Relaxed structures from a DFT study of interstitial H in amorphous InGaZnO4 (cooled at 3 K/ps)

They can include metastable forms and reference structures, such as a clean host or a free molecule. Learned potentials proposed many of the starting structures, and made any amorphous part.

A periodic cell (Ga24HIn24O96Zn24, charge -1), relaxed in r2SCAN:
169
Lattice="12.899 0 0 0 12.899 0 0 0 12.899" pbc="T T T"
O 11.143 3.447 0.058
O 1.768 2.919 0.247
O 5.251 3.825 0.186
O 5.443 6.615 0.21
O 7.959 4.908 0.368
O 11.065 8.721 0.435
O 2.26 7.774 0.473
O 8.134 8.08 0.58
O 8.677 10.957 0.736
O 0.181 5.286 0.761
Ga 9.794 7.43 0.85
Ga 6.274 5.149 1.036
Zn 2.03 0.946 1.062
Zn 3.552 3.545 1.113
O 6.978 1.767 1.221
In 4.394 8.339 1.168
Zn 1.473 9.582 1.158
O 3.31 10.23 1.174
In 8.424 0.174 1.341
In 12.831 3.324 1.424
Zn 10.384 10.225 1.408
Ga 5.277 1.125 1.461
In 9.732 4.515 1.539
O 5.215 12.155 1.527
Ga 11.536 0.223 1.715
In 1.736 6.204 1.766
Zn 7.581 9.503 1.878
O 3.629 1.778 1.988
O 0.16 1.279 2.071
O 10.091 1.262 2.149
O 10.138 6.533 2.425
Ga 3.683 11.486 2.417
O 2.839 4.635 2.462
O 11.263 11.498 2.541
O 5.836 9.019 2.605
O 2.171 12.5 2.707
O 11.393 3.978 2.848
O 5.901 5.263 2.794
O 3.35 7.34 2.832
O 9.272 9.387 2.972
O 1.192 9.564 3.044
O 8.524 3.915 3.145
O 7.99 12.098 3.157
O 5.601 1.378 3.534
Zn 11.833 5.809 3.475
O 0.695 6.769 3.494
Ga 1.018 0.71 3.7
Zn 7.183 2.512 3.749
Zn 10.127 2.503 3.716
In 4.069 5.583 3.909
Zn 9.897 7.87 3.963
Ga 2.024 8.158 3.989
In 9.68 11.189 4.043
O 4.582 11.267 4.047
Zn 6.263 12.447 3.959
Ga 3.812 1.951 4.082
O 1.903 2.193 4.145
In 7.356 5.406 4.232
Ga 5.107 9.382 4.238
In 0.157 10.463 4.571
O 12.698 12.605 4.626
O 8.658 1.882 4.889
O 4.037 3.623 4.899
O 3.508 8.86 4.946
O 8.422 6.955 5.044
O 11.105 9.901 5.041
O 11.261 6.902 5.071
O 11.397 2.109 5.232
Zn 1.935 3.746 5.417
O 6.907 3.76 5.404
O 0.094 4.53 5.422
O 5.413 6.375 5.367
O 6.453 9.342 5.469
Zn 3.385 11.944 5.543
O 2.483 5.843 5.553
O 3.735 0.895 5.704
O 1.002 8.527 5.688
O 6.895 12.448 5.797
O 9.886 12.402 5.774
Ga 11.508 0.411 5.886
In 0.362 6.554 5.889
O 1.625 11.105 5.983
Ga 8.373 0.55 6.092
Zn 6.785 7.573 6.121
Ga 11.682 3.599 6.222
Zn 9.829 6.45 6.349
Zn 5.309 3.457 6.37
Zn 8.414 3.348 6.522
O 10.058 4.509 6.495
Zn 11.121 9.274 6.811
In 2.655 9.394 6.832
In 6.344 10.822 6.897
In 3.887 6.09 7.044
O 4.227 10.915 6.995
H 1.64 0.442 7.23
O 1.952 2.968 7.258
Ga 3.022 1.444 7.398
O 12.055 0.322 7.603
O 7.938 1.612 7.568
O 5.349 4.829 7.793
O 7.463 7.021 7.816
O 10.318 7.802 7.787
O 4.706 2.331 7.922
O 3.668 7.931 7.891
In 0.751 11.854 7.887
O 0.05 6.249 7.976
O 12.03 10.434 8
O 11.936 3.397 8.078
O 7.827 10.105 8.187
Zn 6.13 1.057 8.419
O 8.373 4.146 8.497
In 0.983 4.402 8.514
Zn 10.354 4.569 8.555
O 2.257 10.559 8.749
O 5.953 12.065 8.672
O 2.96 5.094 8.793
O 3.345 0.302 8.937
Zn 11.692 1.619 8.935
In 8.63 8.27 8.946
Ga 4.086 11.434 8.871
In 6.783 5.54 9.129
Ga 4.265 3.776 9.15
Zn 11.742 7.161 9.208
Ga 8.399 2.546 9.398
O 5.109 9.816 9.441
Ga 4.239 8.217 9.613
O 9.861 1.467 9.71
Ga 6.807 10.569 9.708
Ga 11.365 10.707 9.697
O 7.031 1.525 10.13
O 10.7 5.591 10.108
O 0.093 11.642 10.228
O 5.358 6.96 10.31
O 11.361 8.902 10.276
O 5.679 4.137 10.387
O 9.854 11.405 10.419
O 3.144 2.817 10.46
Zn 8.5 0.024 10.559
O 0.532 4.28 10.57
O 8.007 6.481 10.615
O 12.38 1.625 10.73
O 2.722 8.433 10.661
O 7.883 9.177 10.651
In 1.929 10.438 10.852
In 3.413 0.809 10.986
O 3.735 11.538 10.961
O 8.679 3.436 11.178
O 7.052 11.622 11.219
O 0.15 7.103 11.382
Ga 0.043 0.098 11.542
Ga 1.991 3.791 11.518
Ga 8.951 5.224 11.519
Zn 4.74 5.413 11.577
Ga 1.99 7.093 11.669
In 10.489 1.849 11.781
In 12.029 5.217 11.79
Zn 8.759 10.53 11.798
O 2.811 5.449 11.887
In 6.773 7.813 11.858
Ga 12.203 8.683 11.9
In 6.733 2.462 12.032
O 1.767 0.145 12.205
O 5.034 0.922 12.34
O 8.73 0.89 12.308
O 0.595 9.917 12.372
In 5.288 11.415 12.415
O 5.552 9.365 12.603
O 10.233 5.974 12.673
O 11.581 0.068 12.79

A periodic cell (Ga24HIn24O96Zn24, charge -1), relaxed in HSE06:
169
Lattice="12.899 0 0 0 12.899 0 0 0 12.899" pbc="T T T"
O 11.126 3.435 0.041
O 5.216 3.858 0.221
O 5.432 6.632 0.222
O 1.752 2.927 0.252
O 11.045 8.711 0.396
O 7.93 4.963 0.529
O 2.272 7.757 0.478
O 8.134 8.074 0.554
O 0.169 5.283 0.739
O 8.678 10.932 0.721
Ga 9.789 7.41 0.809
Zn 2.035 0.961 1.072
O 6.973 1.703 1.063
Zn 3.511 3.543 1.135
Ga 6.211 5.174 1.091
Zn 1.483 9.576 1.144
In 4.396 8.339 1.184
O 3.315 10.205 1.216
In 8.444 0.166 1.312
Ga 5.285 1.125 1.43
In 12.804 3.329 1.387
Zn 10.379 10.207 1.408
O 5.182 12.164 1.461
In 9.732 4.516 1.597
Ga 11.561 0.215 1.734
In 1.722 6.197 1.758
Zn 7.597 9.493 1.861
O 3.652 1.779 1.997
O 0.167 1.303 2.085
O 10.11 1.244 2.158
O 10.148 6.539 2.397
Ga 3.693 11.499 2.407
O 2.836 4.661 2.474
O 11.266 11.488 2.535
O 5.845 9.022 2.599
O 2.183 12.508 2.714
O 11.396 3.977 2.835
O 5.881 5.294 2.846
O 3.344 7.34 2.836
O 9.271 9.396 2.988
O 1.151 9.56 3.027
O 8.023 12.121 3.138
O 8.522 3.908 3.189
O 5.643 1.391 3.499
Zn 11.845 5.813 3.463
O 0.705 6.767 3.483
Ga 1.033 0.727 3.699
Zn 10.137 2.472 3.731
Zn 7.199 2.511 3.841
In 4.045 5.596 3.935
Zn 9.869 7.845 3.941
Ga 2.021 8.181 3.961
In 9.701 11.203 4.028
O 4.616 11.291 4.023
Zn 6.301 12.464 3.956
Ga 3.843 1.956 4.08
O 1.937 2.186 4.16
Ga 5.119 9.402 4.224
In 7.339 5.384 4.269
In 0.165 10.483 4.552
O 12.713 12.623 4.62
O 8.681 1.879 4.937
O 4.066 3.62 4.896
O 3.506 8.903 4.906
O 11.267 6.906 5.049
O 11.13 9.937 5.029
O 8.408 6.933 5.053
O 11.403 2.119 5.255
Zn 1.932 3.736 5.426
O 0.087 4.535 5.412
O 5.394 6.352 5.409
O 6.928 3.761 5.466
O 6.431 9.333 5.485
Zn 3.392 11.947 5.525
O 2.494 5.818 5.567
O 3.772 0.896 5.697
O 1.027 8.516 5.664
O 6.936 12.43 5.792
O 9.915 12.404 5.764
Ga 11.531 0.42 5.893
In 0.381 6.554 5.86
O 1.629 11.098 5.96
Ga 8.404 0.534 6.122
Zn 6.768 7.559 6.136
Ga 11.685 3.614 6.235
Zn 9.854 6.452 6.33
Zn 5.301 3.477 6.394
O 10.063 4.516 6.534
Zn 8.432 3.326 6.586
Zn 11.125 9.319 6.797
In 2.664 9.389 6.8
In 6.327 10.832 6.882
O 4.223 10.911 6.979
In 3.875 6.077 7.069
H 1.649 0.435 7.152
O 1.968 2.975 7.272
Ga 3.032 1.448 7.383
O 12.083 0.337 7.607
O 7.973 1.582 7.599
O 5.338 4.83 7.836
O 10.303 7.846 7.752
O 4.71 2.322 7.943
O 0.11 6.279 7.934
O 7.432 7.037 7.86
O 3.662 7.93 7.872
In 0.773 11.86 7.86
O 12.041 10.47 7.983
O 11.963 3.413 8.078
O 7.806 10.136 8.17
Zn 6.165 1.054 8.414
O 8.37 4.143 8.55
In 0.978 4.423 8.519
Zn 10.36 4.576 8.585
O 2.252 10.544 8.716
O 5.924 12.062 8.66
O 2.952 5.091 8.799
O 3.298 0.285 8.916
Zn 11.725 1.643 8.944
In 8.623 8.322 8.888
Ga 4.069 11.429 8.851
Ga 4.239 3.764 9.159
In 6.777 5.538 9.158
Zn 11.771 7.186 9.157
O 5.094 9.809 9.428
Ga 8.394 2.581 9.5
Ga 4.226 8.21 9.595
Ga 6.783 10.569 9.693
Ga 11.389 10.721 9.683
O 9.908 1.592 9.764
O 10.805 5.674 10.032
O 7.047 1.485 10.143
O 11.418 8.928 10.25
O 0.124 11.623 10.225
O 5.333 6.959 10.313
O 5.64 4.114 10.415
O 9.851 11.398 10.369
O 3.115 2.809 10.457
Zn 8.51 0.028 10.567
O 0.515 4.275 10.569
O 2.707 8.407 10.639
O 7.878 9.159 10.614
O 12.434 1.572 10.735
O 7.935 6.421 10.698
In 1.926 10.394 10.806
O 3.709 11.521 10.94
In 3.369 0.796 10.951
O 7.03 11.602 11.208
O 8.482 3.434 11.275
O 0.151 7.102 11.413
Ga 0.098 0.056 11.55
Ga 1.968 3.787 11.515
Zn 4.715 5.441 11.586
Ga 8.746 5.179 11.713
Ga 1.981 7.086 11.678
In 10.586 1.777 11.816
In 11.989 5.233 11.753
In 6.753 7.834 11.849
Zn 8.757 10.535 11.77
O 2.791 5.44 11.879
Ga 12.212 8.685 11.886
In 6.545 2.501 11.959
O 1.802 0.149 12.223
O 8.909 0.751 12.308
O 4.965 0.955 12.292
O 0.618 9.903 12.351
In 5.263 11.401 12.379
O 5.522 9.36 12.591
O 10.182 5.921 12.659
O 11.677 0.035 12.822

A periodic cell (Ga24HIn24O96Zn24, charge -1), relaxed in r2SCAN:
169
Lattice="12.899 0 0 0 12.899 0 0 0 12.899" pbc="T T T"
O 11.281 3.398 0.042
O 7.88 4.457 0.09
O 5.223 3.752 0.214
O 5.465 6.575 0.175
O 1.854 2.756 0.288
O 0.524 5.066 0.431
O 2.25 7.786 0.516
O 8.058 8.108 0.539
O 11.013 8.574 0.522
O 8.68 10.959 0.754
Ga 6.305 5.081 0.944
Ga 9.649 7.356 0.915
Zn 2.068 0.808 1.141
Zn 3.575 3.435 1.146
In 4.388 8.355 1.152
Zn 1.446 9.596 1.2
O 3.291 10.253 1.171
In 8.477 0.166 1.343
O 6.96 1.68 1.302
In 0.028 3.243 1.423
In 9.837 4.303 1.379
Zn 10.384 10.166 1.415
Ga 5.284 1.063 1.605
O 5.234 12.111 1.574
Ga 11.593 0.157 1.724
In 1.749 6.179 1.755
Zn 7.574 9.517 1.909
O 0.217 1.204 2.086
O 3.636 1.717 2.093
O 10.157 1.188 2.195
O 2.946 4.662 2.414
O 9.64 6.339 2.467
Ga 3.705 11.444 2.467
O 11.31 11.427 2.529
O 5.814 9.046 2.609
O 6.164 5.373 2.734
O 11.513 3.995 2.767
O 3.385 7.347 2.833
O 2.212 12.465 2.845
O 8.683 3.644 2.947
O 9.281 9.375 2.966
O 1.205 9.576 3.08
O 8.033 12.111 3.188
O 0.698 6.755 3.442
O 5.619 1.374 3.643
Zn 11.982 5.567 3.724
Ga 1.056 0.744 3.752
Zn 10.116 2.376 3.755
Zn 7.195 2.536 3.778
In 7.998 5.498 3.753
In 4.226 5.618 3.776
Zn 10.014 7.979 4.033
Ga 2.017 8.14 3.981
Zn 6.319 12.438 4.019
Ga 3.826 1.99 4.149
In 9.721 11.223 4.05
O 4.614 11.27 4.101
O 1.899 2.279 4.152
Ga 5.095 9.375 4.262
In 0.171 10.5 4.598
O 12.685 12.631 4.594
O 4.111 3.689 4.857
O 8.611 1.875 4.983
O 11.273 6.869 5.025
O 8.464 7.037 5.043
O 3.476 8.869 4.953
O 11.092 9.882 5.026
O 7.224 4.086 5.147
O 11.364 2.136 5.279
Zn 1.89 3.821 5.412
O 12.891 4.58 5.419
O 5.227 6.307 5.497
O 6.393 9.263 5.53
Zn 3.365 11.948 5.531
O 2.356 5.823 5.59
O 3.616 0.919 5.749
O 0.97 8.586 5.669
O 6.962 12.378 5.845
Ga 11.597 0.435 5.928
O 9.972 12.426 5.858
Zn 5.581 4.256 5.97
In 0.337 6.628 5.962
Zn 6.766 7.424 6.017
O 1.583 11.218 6.095
Ga 8.409 0.517 6.178
Ga 11.616 3.627 6.284
Zn 9.824 6.512 6.379
Zn 8.402 3.389 6.506
O 10.038 4.58 6.533
In 2.607 9.409 6.834
Zn 11.035 9.485 6.862
In 6.282 10.79 6.92
O 4.181 10.917 6.988
In 3.728 6.098 7.094
O 1.847 2.941 7.252
Ga 3.055 1.557 7.403
O 12.499 0.543 7.503
O 7.92 1.614 7.613
O 10.296 7.926 7.745
O 5.309 4.789 7.77
O 7.432 7.027 7.794
O 3.549 7.928 7.932
O 0.084 6.345 8.017
O 11.912 10.654 8.035
O 11.873 3.45 8.137
In 0.836 11.868 8.06
O 7.812 10.25 8.217
O 4.563 2.154 8.323
Zn 6.188 1.112 8.542
O 8.3 4.133 8.458
In 0.906 4.459 8.522
O 2.684 0.176 8.671
Zn 10.271 4.618 8.668
O 5.785 12.146 8.723
O 2.92 5.032 8.807
O 2.235 10.418 8.801
Ga 3.98 11.419 8.842
Zn 11.759 1.609 8.912
In 8.565 8.356 8.862
Ga 4.297 3.805 9.095
In 6.759 5.548 9.111
Zn 11.723 7.306 9.17
Ga 8.543 2.506 9.341
O 5.101 9.823 9.377
O 9.922 1.271 9.613
Ga 4.206 8.251 9.612
Ga 6.745 10.647 9.727
Ga 11.336 10.747 9.777
H 2.052 2.549 9.923
O 10.727 5.837 10.052
O 7.143 1.653 10.226
O 5.332 6.971 10.255
O 11.385 8.953 10.314
O 0.109 11.619 10.272
O 5.593 4.15 10.39
O 2.803 2.756 10.508
O 0.48 4.257 10.567
O 7.943 6.422 10.649
O 7.82 9.185 10.613
O 9.849 11.402 10.561
Zn 8.552 0.036 10.654
O 12.502 1.582 10.696
O 2.757 8.465 10.75
O 9.398 3.532 10.812
In 1.907 10.42 10.933
O 3.723 11.589 10.851
In 3.332 0.759 11.047
O 7.047 11.667 11.244
O 0.137 7.122 11.443
Ga 8.948 5.174 11.462
Zn 4.723 5.454 11.542
Ga 0.063 0.059 11.586
In 10.586 1.862 11.686
In 11.953 5.258 11.708
Ga 1.969 7.132 11.708
Ga 1.768 3.987 11.815
O 2.826 5.498 11.831
In 6.721 7.822 11.806
Zn 8.702 10.458 11.829
Ga 12.149 8.67 11.97
In 6.718 2.397 12.16
O 8.752 1.067 12.347
O 1.772 12.892 12.289
O 4.972 0.883 12.362
O 0.527 9.92 12.444
In 5.266 11.444 12.427
O 5.479 9.374 12.542
O 10.162 5.89 12.737
O 11.578 0.093 12.789

A periodic cell (Ga24HIn24O96Zn24, charge -1), relaxed in HSE06:
169
Lattice="12.899 0 0 0 12.899 0 0 0 12.899" pbc="T T T"
O 11.27 3.41 0.061
O 5.467 6.602 0.2
O 1.859 2.774 0.346
O 5.188 3.816 0.25
O 7.93 4.607 0.26
O 0.534 5.059 0.438
O 2.276 7.775 0.513
O 8.065 8.123 0.514
O 11 8.588 0.513
O 8.682 10.952 0.741
Ga 9.645 7.356 0.895
O 6.894 1.6 1.006
Ga 6.305 5.118 0.995
Zn 2.11 0.843 1.086
Zn 3.558 3.458 1.214
In 4.404 8.379 1.152
Zn 1.458 9.601 1.181
O 3.296 10.226 1.222
In 8.496 0.182 1.28
In 0.004 3.256 1.423
In 9.834 4.324 1.416
Zn 10.383 10.181 1.419
O 5.16 12.185 1.472
Ga 11.598 0.178 1.727
Ga 5.381 1.084 1.802
In 1.758 6.183 1.752
Zn 7.592 9.534 1.879
O 0.214 1.239 2.086
O 10.158 1.198 2.205
O 3.716 1.754 2.157
Ga 3.717 11.477 2.438
O 2.929 4.688 2.47
O 9.623 6.373 2.472
O 11.305 11.452 2.53
O 5.829 9.072 2.594
O 11.513 4.029 2.762
O 6.147 5.391 2.785
O 3.393 7.359 2.836
O 2.231 12.512 2.777
O 8.687 3.654 2.995
O 9.274 9.413 2.985
O 1.154 9.588 3.057
O 8.063 12.178 3.152
O 0.717 6.766 3.43
Ga 1.073 0.759 3.712
O 5.726 1.394 3.68
Zn 11.994 5.596 3.719
Zn 10.129 2.369 3.771
In 7.993 5.514 3.762
In 4.201 5.643 3.821
Zn 7.247 2.592 3.932
Ga 2.014 8.18 3.939
Zn 9.99 7.981 4.015
In 9.734 11.261 4.03
O 4.652 11.318 4.064
Zn 6.389 12.419 4.064
Ga 3.834 2.015 4.179
O 1.92 2.267 4.188
Ga 5.107 9.41 4.234
In 0.168 10.517 4.586
O 12.722 12.65 4.584
O 4.17 3.691 4.865
O 3.471 8.939 4.894
O 11.286 6.899 5.018
O 11.104 9.927 5.016
O 8.665 1.907 5.08
O 8.459 7.037 5.056
O 7.265 4.141 5.224
O 11.395 2.16 5.288
Zn 1.858 3.815 5.425
O 12.88 4.6 5.42
O 5.207 6.305 5.546
O 6.376 9.265 5.524
Zn 3.384 11.947 5.525
O 2.371 5.793 5.602
O 0.997 8.577 5.641
O 3.658 0.921 5.76
O 10.002 12.448 5.841
Ga 11.629 0.455 5.91
In 0.363 6.634 5.943
O 7.031 12.351 5.87
Zn 5.598 4.291 6.006
Zn 6.758 7.428 6.036
O 1.597 11.211 6.065
Ga 8.451 0.519 6.238
Ga 11.623 3.646 6.305
Zn 9.853 6.519 6.36
Zn 8.429 3.399 6.578
O 10.059 4.599 6.597
In 2.621 9.387 6.791
Zn 11.017 9.499 6.84
In 6.288 10.78 6.915
O 4.192 10.893 6.967
In 3.712 6.061 7.126
O 1.866 2.955 7.268
Ga 3.054 1.561 7.402
O 12.51 0.526 7.496
O 7.916 1.592 7.66
O 10.281 7.945 7.735
O 5.298 4.757 7.83
O 7.387 7.027 7.832
O 3.556 7.91 7.901
O 0.127 6.361 7.991
O 11.917 10.642 8.02
In 0.824 11.835 8.016
O 11.901 3.451 8.146
O 7.803 10.24 8.206
O 4.535 2.11 8.392
O 8.291 4.121 8.508
In 0.897 4.481 8.544
Zn 6.192 1.073 8.569
O 2.653 0.158 8.651
Zn 10.274 4.613 8.715
O 2.214 10.378 8.734
O 5.759 12.104 8.72
O 2.911 5.022 8.831
In 8.553 8.362 8.828
Ga 3.984 11.322 8.827
Zn 11.778 1.603 8.908
Ga 4.256 3.773 9.127
In 6.753 5.53 9.141
Zn 11.742 7.313 9.137
O 5.113 9.76 9.347
Ga 8.548 2.511 9.41
O 9.942 1.302 9.613
Ga 4.199 8.199 9.591
Ga 6.741 10.613 9.719
Ga 11.353 10.723 9.762
H 1.921 2.624 9.969
O 10.784 5.862 10.028
O 7.157 1.622 10.246
O 5.311 6.925 10.268
O 11.453 8.944 10.302
O 0.119 11.598 10.251
O 2.717 2.745 10.506
O 5.545 4.064 10.455
O 9.837 11.335 10.505
O 0.474 4.251 10.587
O 7.813 9.145 10.589
Zn 8.601 0.007 10.655
O 12.512 1.552 10.697
O 7.888 6.355 10.709
O 2.727 8.402 10.694
In 3.181 0.674 10.803
O 3.643 11.485 10.787
O 9.405 3.556 10.855
In 1.861 10.332 10.853
O 7.039 11.64 11.219
O 0.141 7.103 11.491
Ga 0.071 0.023 11.584
Ga 8.88 5.141 11.576
Zn 4.715 5.456 11.587
In 10.629 1.871 11.691
In 11.94 5.261 11.701
Ga 1.966 7.108 11.721
Ga 1.752 3.979 11.85
O 2.818 5.478 11.844
In 6.703 7.834 11.811
Zn 8.689 10.444 11.815
O 4.807 0.823 12.041
In 6.275 2.355 11.977
Ga 12.15 8.651 11.977
O 1.782 0.019 12.246
O 8.942 0.918 12.323
In 5.215 11.498 12.337
O 0.546 9.893 12.417
O 5.458 9.408 12.518
O 10.186 5.901 12.735
O 11.638 0.058 12.811
